First-principles data

Compound & Space group & Theory & Remark & Lowest zone-centre optic mode frequency (negative when imaginary) [cm-1] \\
\hline
BaScSnF & P4/nmm & SevenNet-0 (machine-learned potential) & doubtful: it relaxed to a cell whose proportions differ from the given one's by over 8% & 57.93 \\
RbClF6 & R-3m & SevenNet-0 (machine-learned potential) & doubtful: it relaxed to a cell whose proportions differ from the given one's by over 8% & -42.49 \\